{"compound": "zincite (zinc monoxide)", "system": "point defect C_Zn, off-centre C configuration, q = +2, n_def = 1 × 10^20 cm^-3, phonon–electron scattering omitted, directional avg.", "method": "r2SCAN + T-matrix and Boltzmann transport", "remark": "this method missed its lab check on dopants that give free carriers; the defect's scattering is probably a little low; rough, as an atom is too loosely held to be harmonic", "relative lowering of the 300 K lattice thermal conductivity [%]": 67, "thermal resistivity increment ΔW (300 K) [m K/kW]": 42}